Computed values

- substitutional Ga on the Ru site in amorphous Ru<sub>37</sub>Ta<sub>37</sub>N<sub>26</sub>, avg. over sites: PBEsol on r2SCAN geometries (remark: not checked against measurements; a learned potential made the glass; some hops end in hardly any well; some hops differ from the host atom's; only 1 site gave a value; sites were chosen for an easy hop of the host's atom) Q − Q<sub>self</sub> for the vacancy hop, with Ru as the self-diffusing atom (barrier difference less binding) -0.76 eV
- substitutional B on the Ru site in amorphous Ru<sub>72</sub>B<sub>28</sub>, avg. over sites: PBEsol on r2SCAN geometries (remark: the same calculation in r2SCAN missed its lab check; a learned potential made the glass; some hops differ from the host atom's; only 2 sites gave a value; sites were chosen for an easy hop of the host's atom) Q − Q<sub>self</sub> for the vacancy hop, with Ru as the self-diffusing atom (barrier difference less binding) 0.62 eV
- Nb on Ru's site in amorphous Ru50Zr50, mean over sites: RPBE on r2SCAN geometries (remark: the same calculation in r2SCAN missed its lab check; a learned potential made the glass; some hops differ from the host atom's; sites were chosen for an easy hop of the host's atom) Q − Q<sub>self</sub> for the vacancy hop, with Ru as the self-diffusing atom (barrier difference less binding) 0.55 eV
- substitutional V on the Ru site in amorphous Ru<sub>80</sub>P<sub>20</sub>, avg. over sites: PBEsol on r2SCAN geometries (remark: the same calculation in r2SCAN missed its lab check; a learned potential made the glass; sites were chosen for an easy hop of the host's atom) Q − Q<sub>self</sub> for the vacancy hop, with Ru as the self-diffusing atom (barrier difference less binding) -0.27 eV